DFT results

CCO* dissociation to C2* + O* at the (10-15) surface of ruthenium was studied in rev-vdW-DF2, where its TS C···O distance (bond cleavage) equals 1.93 Å, its transition-state imaginary-mode wavenumber with immobile slab atoms, sign dropped equals 469 cm⁻¹, its q_ads(TS), net Bader charge equals -1.34 e and its ZPE correction to the forward barrier equals -0.05 eV. CO2* → CO* + O* on Rh(211) precovered with 15.0 O/nm² (simulation cell of 1.07 nm² in the surface plane) was studied in rev-vdW-DF2 (remark: the barrier may be too high, as the path starts above the reactants' lowest state; the layer rearranges into a higher form than its reference, and a lower one may exist; the search may have missed a lower arrangement of the layer), where its TS C···O distance (bond cleavage) equals 1.55 Å, its transition-state imaginary-mode wavenumber with immobile slab atoms, sign dropped equals 282 cm⁻¹, its q_ads(TS), net Bader charge equals -0.68 e and its ZPE correction to the forward barrier equals -0.06 eV. CHOH* dissociation into CH* and OH* on Mo(321) was studied in rev-vdW-DF2, where its TS C···O distance (bond cleavage) equals 1.71 Å, its transition-state imaginary-mode wavenumber with immobile slab atoms, sign dropped equals 379 cm⁻¹, its q_ads(TS), net Bader charge equals -0.93 e and its ZPE correction to the forward barrier equals -0.06 eV. the reaction HCHO* → CH2* + O* on Ir(211) was studied in rev-vdW-DF2, where its TS C···O distance (bond cleavage) equals 2.18 Å, its transition-state imaginary-mode wavenumber with immobile slab atoms, sign dropped equals 271 cm⁻¹, its q_ads(TS), net Bader charge equals -0.59 e and its ZPE correction to the forward barrier equals -0.07 eV. Within rev-vdW-DF2, the reaction CH3O* → CH3* + O* on Ni/Si-terminated NiSi(010) (axes b < a < c) is found to have a TS C···O distance (bond cleavage) of 2.29 Å, a transition-state imaginary-mode wavenumber with immobile slab atoms, sign dropped of 238 cm⁻¹, a q_ads(TS), net Bader charge of -1.35 e and a ZPE correction to the forward barrier of -0.16 eV. Within rev-vdW-DF2, the reaction HCHO* → CH2* + O* on Al/Sc-terminated Al3Sc(111) is found to have a TS C···O distance (bond cleavage) of 1.88 Å, a transition-state imaginary-mode wavenumber with immobile slab atoms, sign dropped of 571 cm⁻¹, a q_ads(TS), net Bader charge of -1.94 e and a ZPE correction to the forward barrier of -0.08 eV.